DFT results

At the r²SCAN level, layered hexagonal Al0.67Sc0.33N alloyed with Ga (8.33% of the cation sublattice), flat layers imposed (Al28Sc16Ga4N48 SQS supercell, one configuration, coherent with wurtzite (0001) at -1% biaxial strain) (remark: not checked against measurements) shows a ΔE vs. wurtzite film of 324.6 meV per formula unit.